compound, space group, system, method, remark, result, measured
TaTi₃C₂N₂, "R3̄m, rhombohedral", "neutral interstitial hydrogen atom, calculated in a cell of 32 atoms", DFT (r2SCAN), -, largest displacement magnitude among host-lattice atoms 0.110 angstrom, -
HgB2C8N8, P-3m1, "sheet, 2 layers", r2SCAN+D3(BJ)+SOC, -, calculated minimum direct band gap 4.948 eV, -
CrTl₂NaCl₆(112̄0) slab, "P3̄m1, trigonal", d_slab = 10.3 Å, DFT (r2SCAN), -, VBM depth below vacuum 7.0 eV, -
InClBr2, C2, "neutral Cl-on-Br antisite (site 1 of 2), 32-atom cell", PBEsol+D3(BJ), -, calculated largest Eg near the Fermi energy 2.637 eV; calculated HOMO-LUMO gap 2.637 eV, -
Zn₃SSe₂, "P3m1, trigonal", "neutral missing sulfur atom (site 1 of 2), 36-atom cell, chemical potentials of the pure elements", DFT (r2SCAN), -, energy of formation 4.1 eV, -
Cu, R-3m, "(10-11) surface, 10.8 Å film", hybrid DFT (HSE06), -, WF 4.5 eV, "Cu (fcc, Fm-3m): work function 4.4 eV (polycrystal)"
TaNbAgS4, -, "neutral Ag-on-Nb antisite in a sheet, 28-atom cell", optB88-vdW, -, electronic density of states near the Fermi level (within about 0.4 eV) 0.441 states/eV per atom, -
Ir₆MnTi₅(001) slab, "P2/m, monoclinic", d_slab = 19.8 Å, hybrid DFT (HSE06), not the ground state, net magnetization 0.3 μB per atom, -
ZrMnIn3, P2/m, -, hybrid DFT (HSE06), not the ground state, volume per atom 22 Å³/atom, -
BiYO₃, "R3c, rhombohedral", "bromine dopant on an oxygen site, 8.33% Br-doped", vdW-DF-cx, -, net magnetic moment of the simulation cell (spin only) 1 Bohr magnetons; largest local spin magnetic moment μ_spin 0.558 Bohr magnetons, -
SnHfS₃Te, "Cm, monoclinic", "neutral missing sulfur atom (site 6 of 6), 24-atom cell, chemical potentials of the pure elements", PET-OMat-S (machine-learned potential), doubtful: it includes the strain energy of another functional's geometry, energy of formation 3.7 eV, -
Ag₅Se₄, "I4/m, tetragonal", -, DFT (PBEsol), -, volume per atom 24 Å³/atom, -
GaZnTiHf(100) slab, "I4̄m2, tetragonal", d_slab = 4.1 Å, DFT (LDA), -, WF 4.0 eV, -
AlRhRuTi, "F4̄3m, cubic", -, optB88-vdW, doubtful: it includes the strain energy of another functional's geometry, ΔHf -1.0 eV/atom, -
Zn₂Ni₄La(100) slab, "I4/mmm, tetragonal", d_slab = 9.3 Å, DFT (PBEsol), -, WF 4.1 eV, -
Ga₆PAs₅, "C2, monoclinic", -, DFT (r2SCAN), -, hole effective mass (harmonic mean over directions) 0.139 m_e, -